Compound, Space group, Theory, Shear modulus G [GPa], Young's modulus [GPa], Poisson ratio (ν), Mass density [g/cc], Bulk modulus under hydrostatic loading [GPa], Universal anisotropy, measured
Cr₃CuO₈, C2/m, r2SCAN+U, 33.1, 85.6, 0.29, 4.10, 55.1, 5.3, -
SnIn₂Pd₂RhY₃, Amm2, r2SCAN, 35.5, 95.3, 0.34, 7.98, 99.7, 0.41, -
InLaBa₂Se₄, P2/m, r2SCAN+rVV10, 21.7, 55.4, 0.28, 5.29, 41.6, 1.5, -
RhBa₂N₂, I4/mmm, r2SCAN, 22.4, 60.0, 0.34, 6.01, 62.3, 1.3, -
V₄Bi₃YO₁₆, C222, r2SCAN, 41.2, 112, 0.35, 5.78, 124, 3.5, -
RhSrGeN, P4/nmm, r2SCAN, 51.8, 134, 0.29, 6.48, 105, 0.31, -
ordered Hf₁.₅Zr₀.₅CS, P3m1, r2SCAN, 129, 313, 0.21, 9.88, 180, 0.07, -
InAuHf₄, P4/mmm, r2SCAN, 59.0, 152, 0.28, 13.4, 117, 0.97, -
Zn₆AuPt₂, C2/m, r2SCAN, 43.7, 119, 0.36, 12.5, 144, 1.1, -
AlGaZn₂La, Imm2, r2SCAN, 53.0, 130, 0.23, 6.20, 80.1, 0.51, -
GaNi₃Ca₄, Pmm2, r2SCAN, 21.1, 54.6, 0.29, 3.66, 43.9, 0.42, -
BaAg, Cmcm, r2SCAN, 10.9, 28.3, 0.29, 5.59, 22.7, 0.33, "BaAg (FeB type, Pnma): density 5.68 g/cm³ (X-ray diffraction)"
Ir₅Ta₄Mg, P4/mmm, r2SCAN, 95.9, 254, 0.32, 18.1, 239, 0.31, -
Hf2ZrInB, P4/mmm, r2SCAN, 91.6, 222, 0.21, 9.73, 128, 0.24, -
Ti₄InCuSe₈, R3m, r2SCAN, 29.0, 76.9, 0.33, 5.34, 74.3, 0.31, -
Nb2MnFe3, R-3m, r2SCAN, 93.2, 234, 0.26, 8.23, 161, 0.13, -